Computed values

MACE-MPA-0 (machine-learned potential) predicts that InGaAl2O6 [R3] (+1% biaxial strain in the (0001) plane) has a volume of 10.1 Å³ per atom.